Computed values

Calculations on YFe₂B₂ (space group I4/mmm, #139) with r2SCAN yield a shear modulus μ of 87 GPa and an E-modulus of 217 GPa. Calculations on Cu₃Cr₂F₁₇ (space group P1̄, #2) with r2SCAN+U+rVV10 yield a shear modulus μ of 13 GPa and an E-modulus of 35 GPa. With r2SCAN, we obtain for Mn2IrPd4Zn5 (space group P4/mmm) a shear modulus μ of 65 GPa and an E-modulus of 172 GPa. With r2SCAN, we obtain for antifluorite Rh₂As a shear modulus μ of 80 GPa and an E-modulus of 213 GPa. With r2SCAN, we obtain for Sc₆Ni₈Rh₈Si₇ (space group Fm3̄m, #225) a shear modulus μ of 83 GPa and an E-modulus of 217 GPa. Calculations on hexagonal RhB with PBEsol yield a shear modulus μ of 116 GPa and an E-modulus of 309 GPa. Calculations on Ti5MoAl2 (space group P-4m2) with PBEsol yield a shear modulus μ of 37 GPa and an E-modulus of 102 GPa. With r2SCAN, we obtain for Al₂ZrO₅ (space group Pbam, #55) a shear modulus μ of 124 GPa and an E-modulus of 311 GPa. As measured, AlPO4 (α-quartz type, P3121) has a shear modulus of 33.02 GPa (298 K, Hill average from single-crystal constants, ultrasonic pulse). With r2SCAN, we obtain for AlPO₄ (space group Cmmm, #65) a shear modulus μ of 194 GPa and an E-modulus of 467 GPa. With r2SCAN+rVV10, we obtain for TiNb₃Se₆ (space group P6₃22, #182) a shear modulus μ of 61 GPa and an E-modulus of 148 GPa. Calculations on Fe2CrVO6 (space group R3) with r2SCAN+U yield a shear modulus μ of 92 GPa and an E-modulus of 241 GPa. With r2SCAN, we obtain for RhPtZn₂ (space group Fm3̄m, #225) a shear modulus μ of 80 GPa and an E-modulus of 211 GPa.